Simulation summary

| formula | space group | system | functional | calculated largest gap near EF [eV] | calculated gap between the highest occupied and lowest unoccupied levels [eV] |
|---|---|---|---|---|---|
| Mg4CdZnO6 | C2/m | neutral Zn antisite on the Mg site (Zn_Mg) (site 1 of 2), 24-atom simulation cell | DD-PBE0 | 4.669 | 4.669 |
| ZrF4 | I41/amd | Hf substituting for Zr, 1 in 8 | TASK | 7.312 | 7.312 |
| Ga5Al3P2As6 | Pm | Si substituting for Ga (Si_Ga) (site 5 of 5), 1 out of 10 | DFT-PBEsol | 0.581 | 0.000 |
| Pb7S5SeTe | Imm2 | - | DFT-HSE06 | 0.663 | 0.663 |